Simulation summary

At the DFT (r2SCAN) level, a Ga atom (with a share of the trapped electrons; neighbours O at 1.84, 1.91 and 1.91 Å; nearest metal In at 2.64 Å; 1.71 Å from the defect) at an O vacancy holding one H (charge -1; as H on metal; the missing O was bonded to 1 In, 1 Ga and 1 Zn; nearest metals In at 1.6 Å, Ga at 1.7 Å, Zn at 2.5 Å, Zn at 2.7 Å and Ga at 3.7 Å) in amorphous InGaZnO4 (remark: such values missed their lab check; a learned potential made the glass; metals trap two of the electrons, and in HSE06 such forms are almost never as stable as charge +1) shows a quadrupole coupling C_Q of ⁷¹Ga of -12.9 MHz and a field-gradient asymmetry η of 0.68.